First-principles data

HSE06 predicts that RbK2V3Cl18 (space group Imm2) (remark: doubtful: it includes the strain energy of another functional's geometry) has an energy of mixing from KVCl6 and RbVCl6 in the F-43m structure of 0.016 meV/atom.